compound & case & method & intrinsic atomic orbital charge on Mg [e] & intrinsic atomic orbital charge on the catecholate ligand [e] & mean intrinsic atomic orbital charge per water ligand [e] & intrinsic atomic orbital charge on the most positive H [e] \\
\hline
[Mg(C$_{6}$H$_{5}$O$_{2}$)(H$_{2}$O)$_{4}$]⁺ in aqueous solution & octahedral, singlet, ligand bound by 1 phenolic O and 1 phenolic OH, protonated at coordinated phenolic O; ligand, in any protonation state: catecholate & ωB97M-V/SMD//B3LYP-D4 with no outer waters & 1.66 & -0.87 & 0.05 & 0.436 \\